Formula	Theory	Remark	Static dielectric constant
glassy ZnO-WO$_{3}$-SiO$_{2}$ (molar ratio 65:20:15)	r2SCAN	a learned potential made the glass	11.9
amorphous Zn50Ga26Al24 oxide	r2SCAN	a learned potential made the glass	11.7
glassy Si$_{0.15}$C$_{0.15}$N$_{0.2}$H$_{0.5}$ (density 2.302 g/cm³)	r2SCAN	a learned potential made the glass	6.13
glassy Si$_{0.84}$Zr$_{0.16}$O$_{0.29}$N$_{1.14}$	r2SCAN	a learned potential made the glass	10.3
glassy Si$_{0.56}$Zr$_{0.23}$B$_{0.21}$O$_{0.95}$N$_{0.63}$	r2SCAN	a learned potential made the glass	8.98
glassy B$_{0.25}$C$_{0.08}$N$_{0.25}$H$_{0.42}$ (density 2.007 g/cm³)	r2SCAN	a learned potential made the glass	5.46
amorphous Ta48Hf26La15Nb11 oxide	r2SCAN	a learned potential made the glass	20.5
glassy HfO$_{2}$-Lu$_{2}$O$_{3}$-Ta$_{2}$O$_{5}$ (molar ratio 55.1:27.5:17.4)	r2SCAN	a learned potential made the glass	16.9